First-principles data

Calculations on a 4-monolayer WS2 film with an AbA BaB AcA CaC layer arrangement (stacking written from the bottom layer up, anion sites capitalized) with r²SCAN+rVV10 (remark: not checked against measurements) yield a difference in mean electrostatic potential at the atomic sites (layer 2 minus layer 1, counted from the bottom) of 7.1 mV, an areal density of electrons transferred upward from layer 1 to layer 2 of -0.09 ×10¹² cm⁻², a difference in mean electrostatic potential at the atomic sites (layer 3 minus layer 2, counted from the bottom) of -54.4 mV, an areal density of electrons transferred upward from layer 2 to layer 3 of 1.68 ×10¹² cm⁻², a difference in mean electrostatic potential at the atomic sites (layer 4 minus layer 3, counted from the bottom) of -7.5 mV and an areal density of electrons transferred upward from layer 3 to layer 4 of 0.05 ×10¹² cm⁻².